SrBi4Ti4O15 (Cmc21): theory against experiment

Density. Calculations give 7.34 g/cm³ with r2SCAN, 7.48 g/cm³ with r2SCAN+rVV10 and 7.32 g/cm³ with HSE06. Measurements give 7.4456 g/cm³ (orthorhombic, four-layer bismuth layer structure, ceramic, X-ray density, X-ray diffraction).